Computed values

* amorphous In-Ga-O with In:Ga = 2:1, O atom (bonded to 2 In and 2 Ga; 3.12 Å from the defect) at an O vacancy holding one H (charge +1; as H on metal; the missing O was bonded to 2 In and 1 Ga; nearest metals Ga at 1.9 Å, In at 2.0 Å, In at 2.1 Å, Ga at 3.4 Å and In at 3.6 Å): DFT-r2SCAN (remark: such values missed their lab check; a learned potential made the glass) ¹⁷O NMR quadrupolar coupling parameter C_Q 3.05 MHz, electric field gradient asymmetry parameter 0.89